Calculated properties

Within r2SCAN+rVV10, a (110)-oriented surface of Rb₂TeS₄ (No. 12) is found to have an ionization energy of 3.71 eV.
Within r2SCAN+rVV10, MgCdS₂ (No. 115) is found to have a shear modulus of 18 GPa and a Young's modulus of 49 GPa.
Within the RPA on a reaction (on r2SCAN's orbitals), Sr₂FeH₆ (No. 225) is found to have a mean energy to give off all its H2 by the RPA of 1.61 eV per molecule.
Within r2SCAN+U, α-iron(II) sulfate is found to have a bulk modulus of 73 GPa.
La₃PN₅ (No. 140) was studied in hybrid DFT (HSE06), where its calculated band gap equals 0.00 eV.
Within DFT (r2SCAN), a (101̄)-oriented surface of CoTeO₄ (No. 14) is found to have a surface energy of 1.08 J/m2.
A (210)-oriented surface of CaAg₂Cd₉ (No. 141) was studied in DFT (r2SCAN), where its surface energy equals 0.71 J/m2.
A (101̄1)-oriented surface of D019 Co₃Pt (No. 194) was studied in DFT (r2SCAN), where its work function equals 4.48 eV.
CaNiSi₂O₆ clinopyroxene was studied in r2SCAN+U, where its largest atomic moment equals 1.73 μB, its magnetisation equals 0.00 T and its lead of parallel spins over the best other order equals -2 meV per magnetic atom.
Within AFQMC on cohesion (against r2SCAN), HgInPSe (R3m) is found to have a correction by AFQMC to the cohesive energy of 0.10 eV per atom.
Sr2ZnMoO6 (I4/m) was studied in DD-r2SCANH with spin-orbit coupling, where its excess of the least direct gap over the band gap by DD-r2SCANH equals 0.19 eV.
Within DFT (r2SCAN), Pr2Ni3Ge5 (Ibam) is found to have a volume of 17.3 Å³/atom.
Within classical Monte Carlo in a field (on HSE06's couplings and r2SCAN+U's moments), NiPdF₆ (No. 148) is found to have a peak entropy change in 5 T per volume of 96.8 mJ/(cm³ K) and a peak entropy change in 5 T of 19.6 J/(kg K).
A (012)-oriented surface of TaCoSi (No. 62) (no spin) was studied in DFT (r2SCAN), where its surface energy equals 3.03 J/m2.
Within r2SCAN+rVV10, hafnium carbodiimide (No. 60) is found to have a bulk modulus of 48 GPa.
Li5Mn3Ti2O10 (P-1) was studied in r2SCAN+U, where its density equals 3.97 g/cm³ and its energy above competing phases equals 51 meV/atom.
Within DFT (r2SCAN), SrMg2Ga2N4 (C2/m) is found to have a formation energy of -0.83 eV/atom.
Within DFT (r2SCAN), a (311)-oriented surface of Sc₅Se₂ (No. 15) is found to have a surface energy of 1.05 J/m2.
Within DFT (r2SCAN), a (112)-oriented surface of HfVSi (No. 129) is found to have a surface energy of 2.56 J/m2.
Ti₃TaN (No. 221) was studied in DFT (r2SCAN), where its volume equals 14.4 Å³/atom.
Within DFT (r2SCAN), Fe₃Pd₄ (No. 12) is found to have a net magnetic moment of 1.51 μB/atom.
A (111̄)-oriented surface of InTeS (No. 14) was studied in r2SCAN+rVV10, where its surface energy equals 0.34 J/m2.
The (110) surface of AlSb (F-43m) was studied in DFT (r2SCAN), where its ionization energy equals 5.08 eV. Measurements on it find an ionisation energy of 5.22 eV (single crystal, (110) face, 2e+17 carriers per cm³, 300 K, p-type, photoemission threshold).
Within DFT (r2SCAN), Ba₆Re₂ON₆ (No. 148) is found to have a density of 6.48 g/cm³, an energy above competing phases of 2 meV/atom, a cohesive energy of 5.07 eV/atom and a states at Fermi level of 0.59 per eV per atom.